Calculations on a periodically ordered alloy containing 1 B_Al per 8 Al lattice sites in AlN in P63mc (B4 parent lattice, cell formula Al7BN8, cell symmetry P3m1, total charge 0, shear plane (10-10), shear direction [-12-10], all other stresses zero) with PBEsol (remark: not checked against measurements; the functionals may not fail in the same way; earlier instabilities weren't tested) yield an ideal shear strength (ISS) taken as the first peak in true stress of 17.3 GPa, an engineering shear strain γ at the ideal shear strength of 21 % and an ideal shear strength change (τ_alloy − τ_host)/τ_host of 2.9 %. Calculations on a periodically ordered alloy containing 1 Sn_Si per 32 Si lattice sites in Si in Fd-3m (charge-neutral Si31Sn cell with I-43m symmetry, sheared on the (111) plane in the [11-2] direction, remaining stresses relaxed to zero) with HSE06 on r2SCAN geometries (remark: not checked against measurements; a rough estimate, from a coarse k-mesh; earlier instabilities weren't tested) yield a theoretical shear strength estimated at the r2SCAN peak-stress strain of 9.08 GPa.